DFT results

At the r2SCAN+rVV10 level, a shorted capacitor of polar (Pca21) Hf0.5Zr0.5O2 (001) between RuAl(110) electrodes (8 cation planes thick, ordered alloy, CsCl-type RuAl strained to fit the film, abrupt single-domain model, polarization counted from cubic fluorite, with 1/2 O removed and 1/2 N added for each outermost cation at its top interface, polarized toward the top interface, at the interface that the polarization points toward) (remark: not checked against measurements) shows a z(outermost O) − z(outermost cations) in the film (z pointing outward) of 0.46 Å.